Q: What does r2SCAN, from the optical spectrum give for PtTe4 (P4/m)?
A: The intraband plasma energy ħω_p is 6.59 eV.

Q: What does r2SCAN, from the optical spectrum give for K2MgSb (P4/nmm)?
A: The intraband plasma energy ħω_p is 2.13 eV.

Q: What does r2SCAN, from the optical spectrum give for MnAl3N4 (P-43m)?
A: The intraband plasma energy ħω_p is 2.34 eV.

Q: What does r2SCAN, from the optical spectrum give for SrNiH3 (Pm-3m)?
A: The intraband plasma energy ħω_p is 4.90 eV.

Task: estimate the r2SCAN, from the optical spectrum result for CoGa2 (Fm-3m).
Answer: intraband plasma energy ħω_p 6.29 eV

Task: estimate the r2SCAN+rVV10, from the optical spectrum result for NaHg (Pm-3m).
Answer: intraband plasma energy ħω_p 7.44 eV

Q: What does r2SCAN, from the optical spectrum give for Mg5In2Ga (I4/mcm)?
A: The intraband plasma energy ħω_p is 5.64 eV.

Q: What does r2SCAN, from the optical spectrum give for Mg2Cu2SnGe (P-4m2)?
A: The intraband plasma energy ħω_p is 6.75 eV.

Task: estimate the r2SCAN, from the optical spectrum result for NaBiMo2O6 (Fm-3m).
Answer: intraband plasma energy ħω_p 3.93 eV

Task: estimate the r2SCAN+rVV10, from the optical spectrum result for Sr3NdGe4O12 (Im-3m).
Answer: intraband plasma energy ħω_p 3.44 eV

Q: What does r2SCAN, from the optical spectrum give for La2BiO2 (I4/mmm)?
A: The intraband plasma energy ħω_p is 4.18 eV.

Q: What does r2SCAN, from the optical spectrum give for Ag2AlO2 (P-3m1)?
A: The intraband plasma energy ħω_p is 3.37 eV.

Task: estimate the r2SCAN, from the optical spectrum result for Ti3N2 (Pnma).
Answer: intraband plasma energy ħω_p 2.87 eV

Task: estimate the r2SCAN+rVV10, from the optical spectrum result for LaMnTe4 (P4/nmm).
Answer: intraband plasma energy ħω_p 4.75 eV

Task: estimate the r2SCAN, from the optical spectrum result for Sc2GeTe (R-3m).
Answer: intraband plasma energy ħω_p 2.17 eV

Q: What does r2SCAN+rVV10, from the optical spectrum give for CuMg2Se6 (Pnnm) (wavelength: 555, thickness: 200)?
A: The intraband plasma energy ħω_p is 2.01 eV.

Task: estimate the r2SCAN, from the optical spectrum result for TmCuAsO (P4/nmm).
Answer: intraband plasma energy ħω_p 3.74 eV

Q: What does r2SCAN, from the optical spectrum give for MoO2F (Imma)?
A: The intraband plasma energy ħω_p is 4.80 eV.

Q: What does r2SCAN+rVV10, from the optical spectrum give for indium monotelluride (InTe) (Fm-3m)?
A: The intraband plasma energy ħω_p is 6.73 eV.

Q: What does r2SCAN, from the optical spectrum give for Na5Ba2Te2 (P4/nmm) (wavelength: 800, thickness: 10)?
A: The intraband plasma energy ħω_p is 2.84 eV.

Task: estimate the r2SCAN+rVV10, from the optical spectrum result for Sr2Ag2Hg2Nb3O10 (Cmmm).
Answer: intraband plasma energy ħω_p 3.05 eV

Q: What does r2SCAN, from the optical spectrum give for Cd2B9N9 (P-1)?
A: The intraband plasma energy ħω_p is 3.54 eV.

Task: estimate the r2SCAN, from the optical spectrum result for Sr2LaBiAlO4 (P4/nmm).
Answer: intraband plasma energy ħω_p 3.75 eV

Task: estimate the r2SCAN, from the optical spectrum result for MgRhIn2 (Fm-3m).
Answer: intraband plasma energy ħω_p 6.04 eV